DFT results

apatite-type Ba2La3Si3O12F(10-11) slab, terminated by a half-occupied layer of O, with a half-occupied layer of La, O, a half-occupied layer of O and Si beneath, from the bulk band edges | r²SCAN | electron affinity 0.31 eV